First-principles data

Calculations on intermetallic TaNb2Au6Pb3 (Cmmm, #65) with DFT-PBEsol yield a bulk elastic modulus of 112 GPa.